First-principles data

CuO₇Rb₄Si₂ (#2), neutral interstitial O (Oᵢ), relative to the pure elements, supercell of 28 atoms / optPBE-vdW (remark: doubtful: it includes the strain energy of another functional's geometry) / formation energy 0.75 eV
AuSbSr₂ (#123), neutral Au-on-Sr antisite defect (AuSr), relative to the pure elements, supercell of 32 atoms / r²SCAN+SOC (remark: doubtful: it includes the strain energy of another functional's geometry) / formation energy 2.73 eV
AsAuSr (#187), neutral missing Au atom (VAu) (site 2 of 2), relative to the pure elements, supercell of 36 atoms / SOGGA (remark: doubtful: it includes the strain energy of another functional's geometry) / formation energy 0.79 eV
Bi₃Ga₃Sc₁₀ (#189), neutral missing Bi atom (VBi), relative to the pure elements, supercell of 32 atoms / HSE06 hybrid DFT (remark: doubtful: it includes the strain energy of another functional's geometry) / formation energy 3.24 eV
Al₃GaIn₃P₇ (#44), neutral In-on-Al antisite defect (InAl) (site 1 of 3), relative to the pure elements, supercell of 28 atoms / r²SCAN+D4 / formation energy 0.73 eV
Zr2TiNbN4 (P4mm), neutral Ti vacancy, 32-atom cell, from the pure elements / rMS-RPBEl (remark: doubtful: it includes the strain energy of another functional's geometry) / formation energy 2.24 eV
C₅HfNb₂Ta₂ (#166), neutral missing Hf atom (VHf), relative to the pure elements, supercell of 40 atoms / r²SCAN+SOC (remark: doubtful: it includes the strain energy of another functional's geometry) / formation energy 6.66 eV
MgO₆Sn₄Zn, neutral Zn-on-Sn antisite defect (ZnSn) (site 2 of 4) in a sheet, relative to the pure elements, supercell of 36 atoms / DFT (PBEsol) / formation energy 0.40 eV
InGaAl5P7 (R3m), neutral Al vacancy (site 4 of 5), 42-atom cell, from the pure elements / r2SCAN meta-GGA (remark: doubtful: it includes the strain energy of another functional's geometry) / formation energy 5.54 eV
Ag₃Pd₁₂V (#123), neutral vanadium-on-Ag antisite defect (site 1 of 2), relative to the pure elements, supercell of 32 atoms / SevenNet-0 (machine-learned potential) / formation energy -1.03 eV
BaCu₂GaS₄ (#121), neutral C interstitial defect (Cᵢ), relative to the pure elements, supercell of 32 atoms / r²SCAN+SOC (remark: doubtful: it includes the strain energy of another functional's geometry) / formation energy 2.77 eV
B6As5Sb (Pm), neutral As vacancy (site 1 of 5), 48-atom cell, from the pure elements / r2SCAN meta-GGA / formation energy 5.72 eV